Compound, Symmetry, Theory, Result
Au4Sc3, "I4/mmm, no. 139", r2SCAN, log-log slope of magnetic moment versus volume -0.43; bulk modulus B 108 GPa
In3Te, Imm2, r²SCAN+rVV10, mean Bader charge on indium atoms 0.24 e; mean Bader charge on tellurium atoms -0.73 e
In9Mn2, "P2_1/c, no. 14", r2SCAN, computed VBM–CBM gap 0.00 eV
SrPuH2Cl8, C2/m, r²SCAN+rVV10, formation enthalpy -1.78 eV/atom
GaTa3B2, "P6_3/mmc, no. 194", r2SCAN, R at λ = 450 nm 47 %; R at λ = 550 nm 50 %; R at λ = 633 nm 53 %; R at λ = 650 nm 54 %
FeCa2TeO6, "P-1, no. 2", r²SCAN+U, magnetic moment per atom 0.00 μ_B/atom
C12H24Br2CaN6O7, "C2, no. 5", r²SCAN+rVV10, 1s-projected electron count per H site in the occupied bands 0.5; H 1s-band center vs. VBM (occupied states) -6.70 eV; 4p-projected electron count per Br site in the occupied bands 5.6; Br 4p-band center vs. VBM (occupied states) -1.19 eV
Ti3RhC, Imma, r2SCAN, average interband ε₂ between 800 and 2500 nm 28
NiPdCu2, P4/mmm, r2SCAN, mean Ni Bader volume 11.3 Å³; mean Pd Bader volume 15.3 Å³; mean Cu Bader volume 11.1 Å³
Ni6MnW, "P4/mmm, no. 123", r2SCAN, maximum sphere-projected spin moment 3.81 μB
WNiRh2, Pmmn, r2SCAN, density of states at the Fermi level 0.68 per eV per atom
Hg5CsCl11, "C2/m, no. 12", r²SCAN+rVV10, elastic constant C11 26.0 GPa; elastic constant C12 11.7 GPa; elastic constant C13 12.3 GPa; elastic constant C22 26.5 GPa; elastic constant C23 6.3 GPa; elastic constant C33 30.6 GPa
SrCr2As2, I4/mmm, r2SCAN, mean Bader charge on strontium atoms 1.45 e; mean Bader charge on chromium atoms 0.71 e; mean Bader charge on arsenic atoms -1.44 e
InFe4Zr, "F-43m, no. 216", r2SCAN, log-log slope of magnetic moment versus volume 1.11; bulk modulus B 115 GPa
Sn2FeCaO6, "P4_2/nmc, no. 137", r²SCAN+U, incompressibility 184 GPa
CaYON, P4/mmm, r2SCAN, 4d-projected electron count per Y site in the occupied bands 1.4; Y 4d-band center vs. VBM (occupied states) -2.27 eV; 2p-projected electron count per O site in the occupied bands 5.2; O 2p-band center vs. VBM (occupied states) -3.35 eV; 2p-projected electron count per N site in the occupied bands 4.4; N 2p-band center vs. VBM (occupied states) -1.57 eV